Computed values

[DFT-r2SCAN] galena (PbS) in Fm-3m, (110) surface, 10.6 Å film: VBM depth below vacuum = 4.46 eV [measured: PbS (Fm-3m): ionisation energy 5 eV (photoemission threshold)]
[DFT-PBEsol] Sn3S3Te2Se, isolated sheet (remark: doubtful): CBM depth below vacuum = 5.63 eV